Crystal, Symmetry, System, Theory, Remark, "Near-Fermi-level density of states (DOS, window half-width ≈ 0.2 eV) [states/eV per atom]"
InBa2P2, Cmc21, +1% biaxial strain parallel to (001), DFT-PBEsol, doubtful, 0.333